First-principles data

kinetic Monte Carlo on r²SCAN (VASP) gives chemisorbed O on 1 ML Rh/Ru(0001) after dosing 100 L of O₂ at 600 K an oxygen coverage of 0.45 ML.